Computed values

Formula & Space group & System & Method & Result \\
\hline
RuP$_{3}$(001) surface & P-1 & 10.9 Å thick layer & DFT-r2SCAN & calculated E$_{g}$ 0.00 eV \\
Y$_{2}$Au$_{3}$Al$_{4}$Sn & C222 & Ga replacing Al (site 1 of 3), 1 of 12 replaced & r²SCAN+SOC & near-Fermi-level density of states (DOS, window half-width ≈ 0.4 eV) 0.292 states/eV per atom \\